Calculated properties

Al4 Co3 Pt1 (P4/mmm)
functional: WC
density of states within about 0.2 eV of the Fermi level: 0.337 states/eV per atom